Simulation summary

Task: estimate the r2SCAN result for tetragonal Mg<sub>4</sub>Ni<sub>2</sub>GeO<sub>8</sub> (I4/mmm).
Answer: density 4.73 g/cm³, energy above competing phases 12 meV/atom and cohesive energy 5.15 eV/atom